B1WC predicts that orthorhombic As1 B3 P1 Sb1 (Imm2, No. 44) (at 9 GPa) has a calculated lowest direct band-gap energy E$_{dir}$ of 1.308 eV.